Computed values

Calculations on Al8Ag8CaSr3 (space group #107) with HSE yield a density of states within about 0.4 eV of the Fermi level of 0.439 states/eV per atom and an energy of mixing from SrAg2Al2 and CaAg2Al2 in the P4/nmm structure of 0.243 meV/atom.

With TASK, we obtain for Te substituting for Bi (site 1 of 2) in NaScBi2O6 (space group R3) (25% Te) (remark: doubtful) a theoretical widest gap near the Fermi level of 1.961 eV and a theoretical gap between filled and empty levels of 0.315 eV.

With r²SCAN, we obtain for a (010) slab of Mo4W3Ta (space group #71) (6.7 Å film) a mean distance to the nearest neighbour of 2.693 Å, a distance between the film's outermost nuclei of 4.480 Å and a shortest distance between two atoms of 2.668 Å.

Calculations on a P(Te) center in BiIn4Te2 (space group #141) (1 in 8) with r²SCAN yield a lattice constant a of 9.697 Å, a lattice constant c of 9.595 Å, a mean distance from the doped site to its 6 nearest neighbours of 2.804 Å and a change in volume per atom of -2.394 %.

Calculations on a neutral N(i) center in Cu3Ni8 (space group #12) (33-atom cell, Ni-rich) with PET-OMat-S (machine-learned potential) yield a defect formation energy of 0.3 eV.

Calculations on a (100) slab of HgCdOSe (space group #29) (6.7 Å film) with r²SCAN+rVV10 yield a theoretical band gap of 0.9 eV.

Calculations on a neutral V(N) center (next to 3 Al and 1 Nb) in AlNb3C2N2 (space group #156) (32-atom cell, from the pure elements) with GGA-PBEsol yield a defect formation energy of 3.7 eV.

Calculations on a Cd(Sn) center in SnZnCa (space group #216) (1 in 8) with LDA yield a density of states within about 0.4 eV of the Fermi level of 0.238 states/eV per atom.